Calculated properties

crystal & symmetry & system & theory & IP [eV] \\
\hline
KNbO3 & Pm-3m & (211) surface & DFT-r2SCAN & 6.43 \\
Ba3SiO & Pnma & (100) surface & DFT-r2SCAN & 1.68 \\
HfO2 & Pbcn & (111) surface & DFT-r2SCAN & 7.00 \\
(0001)-oriented 2H-WTe₂ surface & - & - & r2SCAN+rVV10 & 4.84 \\